Calculated properties

We ran r2SCAN+rVV10 on BiUSe$_{4}$ (C2/m) and found that its density-of-states mass m$_{d}$* for holes is 4.6 m0, its valence-band effective DOS at 300 K is 2.5e+20 cm^-3 and its spacing between the uppermost valence band and the next one of like spin is 0.00 eV. We ran r2SCAN+rVV10 on C$_{10}$H$_{16}$Cl$_{4}$CuN$_{2}$ (P1) and found that its spacing between the uppermost valence band and the next one of like spin is 0.05 eV and its energy separation between the spin-up and spin-down valence-band maxima is 0.00 eV. When Ba$_{2}$Ca$_{2}$BiSbSe (I4mm) is calculated with r2SCAN+rVV10, the in-plane (ab) hole effective mass is 0.98 m0 and the c-axis hole mass m$_{h}$,c is 0.29 m0. We ran DFT-r2SCAN on Fe$_{2}$Ni$_{2}$Ga (R$\bar{3}$m) and found that its mean atoms-in-molecules (AIM) charge on Fe is 0.26 e, its mean atoms-in-molecules (AIM) charge on Ni is -0.34 e and its mean atoms-in-molecules (AIM) charge on Ga is 0.17 e. When HfRhPt (P63/mmc) is calculated with DFT-r2SCAN, the modulus of rigidity (G) is 43.6 GPa, the Young modulus is 123 GPa, the Poisson's ratio ν is 0.41, the density is 16.2 g/cm³, the K is 221 GPa and the universal elastic anisotropy index is 3.5. We ran DFT-r2SCAN on Ni2Sn5 (C2/c) and found that its reflectance dip wavelength is 460 nm and its dip reflectance is 65 %. When Th2NbB6C3 (P6/mmm) is calculated with DFT-r2SCAN, the mean Bader basin volume V$_{Bader}$ of Th is 18.0 Å3, the mean Bader basin volume V$_{Bader}$ of Nb is 13.7 Å3, the mean Bader basin volume V$_{Bader}$ of B is 7.4 Å3 and the mean Bader basin volume V$_{Bader}$ of C is 12.8 Å3. When sodium hexachlororhodate(III) (P$\bar{3}$1c) is calculated with DFT-r2SCAN, the mean atoms-in-molecules (AIM) charge on Na is 0.89 e, the mean atoms-in-molecules (AIM) charge on Rh is 1.03 e and the mean atoms-in-molecules (AIM) charge on Cl is -0.62 e. When MgCoH3 (Pm-3m) is calculated with DFT-r2SCAN, the spacing between the uppermost valence band and the next one of like spin is 0.00 eV. We ran DFT-r2SCAN on Ni$_{8}$ZnSn$_{2}$ (Immm) and found that its N(E$_{F}$) with SOC is 0.86 per eV per atom. When YMgZr (Pmmn) is calculated with DFT-r2SCAN, the N(E$_{F}$) is 0.77 per eV per atom. We ran DFT-r2SCAN on Hf$_{2}$Co$_{3}$ (Cmce) and found that its mean Bader basin volume V$_{Bader}$ of Hf is 14.2 Å3 and its mean Bader basin volume V$_{Bader}$ of Co is 15.3 Å3. When La$_{3}$CeNd$_{2}$N$_{6}$ (C2/m) is calculated with DFT-r2SCAN, the CIELAB lightness is 58, the a* (CIELAB colour) is -3, the yellowness (b*) is 0.00 and the CIELAB chroma C* is 3. We ran r2SCAN+rVV10 on ZrHSeCl (R3m) and found that its modulus of rigidity (G) is 26.7 GPa, its Young modulus is 66.5 GPa, its Poisson's ratio ν is 0.24, its density is 4.76 g/cm³, its K is 31.7 GPa and its universal elastic anisotropy index is 6.2. We ran r2SCAN+SOC on alpha-magnesium antimonide and found that its band gap E$_{g}$ including spin-orbit coupling (r2SCAN) is 0.47 eV. Measurements on it find a band gap of 0.82 eV (α, 298 K). When BaLaGa4 (Immm) is calculated with DFT-r2SCAN, the bulk modulus K is 55 GPa. We ran DFT-r2SCAN on Ti$_{6}$C$_{5}$O (C2/m) and found that its absorption cross section per unit volume of a small sphere in water from 400 to 700 nm is 11 μm²/μm³ and its absorption cross section per unit volume of a small sphere in water from 700 to 1350 nm is 10 μm²/μm³. When Y$_{2}$Zn$_{5}$Sn (Cmcm) is calculated with DFT-r2SCAN, the ε$_{2}$^inter(3 eV) is 17 and the ε$_{2}$^inter(5 eV) is 7.9. We ran DFT-r2SCAN on RaSi$_{6}$ON$_{8}$ (Imm2) and found that its hole eff. mass (b direction) is 1.3 m0, its hole effective mass along the a axis is 3.4 m0 and its c-axis hole mass m$_{h}$,c is 6.8 m0. We ran DFT-r2SCAN on Zr5HgIn4 (P4/mmm) and found that its first-neighbor distance r(Zr–Hg) is 3.09 Å, its first-neighbor distance r(Zr–In) is 3.13 Å, its shortest In–In bond length is 3.14 Å and its shortest Zr–Zr bond length is 3.14 Å. We ran r2SCAN+rVV10 on In$_{3}$GaBi (P2$_{1}$/m) and found that its intraband plasma frequency is 4.85 eV, its root-mean-square Fermi velocity is 8.47 ×10⁵ m/s, its ρ$_{0}$ × λ is 19.0 ×10⁻¹⁶ Ω m², its plasma frequency along the direction where it is lowest is 4.46 eV, its maximum plasma energy ħω_p is 5.29 eV and its ρ × λ (best axis) is 16.3 ×10⁻¹⁶ Ω m². When ordered Hf$_{0.5}$Zr$_{0.5}$ (Pmma) is calculated with DFT-r2SCAN, the CIELAB lightness is 82, the a* (CIELAB colour) is -3, the yellowness (b*) is 1 and the CIELAB chroma C* is 3. When YMg$_{4}$Co (Pmma) is calculated with DFT-r2SCAN, the magnon energy bandwidth is 239 meV. We ran DFT-r2SCAN on CaY$_{2}$Sn$_{9}$ (P4/mmm) and found that its spectral width of the hyperbolic regime is 0.00 eV and its average imaginary part of the interband relative permittivity (800–2500 nm) is 61.